Simulation summary

| Crystal | Symmetry | Functional | Remark | Calculated VBM–CBM gap [eV] |
|---|---|---|---|---|
| Pd2GaTe3 | P-3m1, trigonal | DFT-HSE06 | - | 0.00 |
| Tl2TbHoSe4 | P2/m | DFT-HSE06 | 4f levels left out | 1.72 |